DFT results

At the LDA level, Ti3Pd2PtGe2Si (space group Amm2) shows a formation energy of -0.8 eV atom⁻¹.

According to PET-MAD-S 1.6 (machine-learned potential), ordered Hg0.125Mg0.875S0.75Se0.25 (space group P3m1) (remark: without LO-TO splitting) has a highest optical phonon frequency at Γ of 396 cm-1.